Calculated properties

At the r²SCAN level, an Mo atom inserted into amorphous Ga2O3 (total cell charge +4, mean over cells of the lowest-energy site) (remark: a learned potential made the glass) shows a Bader charge of Mo of 2.31 e and a net spin moment of 2 μB. At the r²SCAN+rVV10 level, single Mo atom on freestanding pristine monolayer 1H-WSe2 (as adsorbed) shows a Bader charge of Mo of 0.33 e, a Hirshfeld moment of Mo of 5.04 μB, a net spin moment of 6 μB and a shortest Mo-Se distance of 2.85 Å.